Computed values

1. ordered InSe$_{0.75}$S$_{0.25}$ [P3m1]: HSE06 calculated band gap 0.95 eV
2. ordered Mg$_{0.5}$Zn$_{0.5}$O [Pmn2$_{1}$]: PBE0@PBE calculated band gap 4.17 eV [experiment: Mg0.5Zn0.5O (alloy): band gap 4.5 eV (film)]